r2SCAN+rVV10//rev-vdW-DF2 run on Rh(111) with adsorbed cyclo-CH2CH2CHCHCH2CHCHCH (remark: the same calculation in rev-vdW-DF2 missed its lab check; the slab's lower magnetic state isn't used) finished: energy of formation from CH4(g) and H2(g) = 6.57 eV
rev-vdW-DF2 run on MoNBr3 on Mo/N-terminated β-Mo2N(001) (remark: this method missed its lab check) finished: reaction energy to form it from solid molybdenum and gaseous HBr, NH3 and H2 = -5.42 eV
r2SCAN+rVV10//rev-vdW-DF2 run on adsorbed Rh(CH3C(O)CC(CH3)O)(CO)2 on the aluminum/rhodium-terminated (110) surface of RhAl (remark: the same calculation in rev-vdW-DF2 missed its lab check) finished: reaction energy to form it from solid rhodium and gaseous CH4, H2O and H2 = 8.12 eV
DD-PBE0 run on substitutional nitrogen impurity (N_O) in amorphous In-Ga-Zn-O of composition In:Ga:Zn = 4:2:3, EF at CBM, vs. ½N2 and ½O2, original O-site coordination: 1 Zn (1.94 Å) + 3 In (2.12, 2.24, 2.28 Å) (remark: a learned potential made the glass; not checked against measurements, and a related check on crystals missed; one site in one model) finished: E_f (q = +1) = 5.84 eV, E_f (q = -1) = 3.50 eV
HISS run on interstitial O in amorphous In-Ga oxide (In:Ga = 2:1), at a site where it rests at charge 0 as a peroxide ion, with O bonded to Ga at 1.98 Å, In at 2.26 Å, and O bonded to In at 2.22 Å, In at 2.24 Å, Fermi level at the conduction band minimum, against ½O2 (remark: a learned potential made the glass; not checked against measurements, and a related check on crystals missed; a single hole may be bound too weakly; one site in one model) finished: E_f (q = -1) = 0.21 eV
optB88-vdW//rev-vdW-DF2 run on Ir(C2H4)* on Zn-precovered Ir(111), 9.7 Zn nm⁻², supercell area of 1.03 nm² (remark: the same calculation in rev-vdW-DF2 missed its lab check on clean surfaces) finished: E_form (ref. Ir(s), CH4(g), H2(g)) = 1.19 eV, change in adsorption energy relative to the clean surface (positive = weaker binding) = -0.85 eV
rev-vdW-DF2 run on CH2NH2 on (010)-oriented NiSi with a mixed Ni/Si terminating layer (crystal axes chosen so that b < a < c) (remark: this method missed its lab check) finished: formation energy E_f with respect to gaseous CH4, NH3 and H2 = -0.34 eV
rev-vdW-DF2 run on RuHCl(CO)3 on Ru(0001) (remark: this method missed its lab check; a ligand is bound by another atom than usual; some starts fell apart, so it may be short-lived) finished: formation energy w.r.t. Ru(s) + CH4(g) + H2O(g) + HCl(g) + H2(g) = 2.01 eV
rev-vdW-DF2 run on H adatom on Al/Co-terminated CoAl(110) (remark: this method missed its lab check) finished: reaction energy of formation from gaseous H2 = -0.74 eV
RPBE//rev-vdW-DF2 run on BBB on Al-terminated Al3Ta(110) (remark: the same calculation in rev-vdW-DF2 missed its lab check) finished: energy of formation from BH3(g) and H2(g) = -0.38 eV
optB88-vdW//rev-vdW-DF2 run on CHCHCCH on Cu(111) (remark: the same calculation in rev-vdW-DF2 missed its lab check) finished: energy of formation from CH4(g) and H2(g) = 6.31 eV
rev-vdW-DF2 run on Al(MeCp)(CH3) adsorbed on Al/Sc-terminated Al3Sc(111) (remark: this method missed its lab check) finished: E_form (ref. Al(s), CH4(g), H2(g)) = 5.78 eV
HISS run on interstitial O in amorphous In-Zn oxide (In:Zn = 1:3), at a site where it rests at charge 0 as a peroxide ion, with O bonded to Zn at 1.95 Å, In at 2.21 Å, and O bonded to Zn at 1.95 Å, Zn at 2.06 Å, Fermi level at the conduction band minimum, against ½O2 (remark: a learned potential made the glass; not checked against measurements, and a related check on crystals missed; a single hole may be bound too weakly; one site in one model; includes a lasting rearrangement of the glass) finished: E_f (q = -1) = 0.56 eV
HISS run on interstitial Cl in amorphous InGaZnO4, at a site where it rests at charge -1 as a chloride ion, with Cl bonded to In at 2.65 Å, Zn at 2.75 Å, Zn at 2.75 Å, In at 2.95 Å, Fermi level at the conduction band minimum, against ½Cl2 (remark: a learned potential made the glass; not checked against measurements; one site in one model) finished: E_f (q = -1) = -1.31 eV
r2SCAN+rVV10//rev-vdW-DF2 run on O adatom on W(110) (remark: the same calculation in rev-vdW-DF2 missed its lab check) finished: energy of formation from H2O(g) and H2(g) = -2.01 eV
optB88-vdW//rev-vdW-DF2 run on MoCp(CO) adsorbed on Mo(110) (remark: the same calculation in rev-vdW-DF2 missed its lab check; close to its periodic image, so may depend on the cell's size) finished: reaction energy to form it from solid molybdenum and gaseous CH4, H2O and H2 = 4.95 eV